{"formula": "amorphous SiBCN with 8% H (modelled as Si28B24N54C8H10)", "case": "reaction Si-N + CH3OH → Si-OCH3 + H-N of one molecule with one Si-N bond, at one 1.77 Å bond picked for a low transition state, with the attacked Si bonded to 3 N and 1 C, and the leaving N to 1 H, 1 B and 1 Si at angles of 108° and 146° to the bond, in the product", "xc": "r2SCAN+rVV10", "remark": "the glass is a bond-switching model; other bonds change too", "Si–N distance for the scissile bond (attacked to departing atom) [angstrom]": 3.08, "d(Si–O) between the attacked atom and the O from the molecule [angstrom]": 1.65, "separation of the migrating hydrogen from the molecule-derived oxygen [angstrom]": 2.01, "N···H distance (leaving atom to transferred atom) [angstrom]": 1.02}